DFT results

Formula & Case & Method & Remark & Transition level above valence band of 4H-SiC (+1/0) [eV] \\
\hline
O on C's site with added H near the interface of nitrided SiO2 on the polar faces of 4H-SiC & 6.8 Å into 4H-SiC from interface 1, Si face (0001) of 4H-SiC against nitrided SiO2 & r²SCAN & one site in one model; the passivant doesn't stay bonded at the defect; the same calculation in HSE06 missed its lab check & 2.42 \\